Computed values

crystal	space group	method	min. optical phonon freq. at Γ (imag. as negative) [1/cm]
Ge5S2Se3	R-3m	DFT-PBEsol	-86.10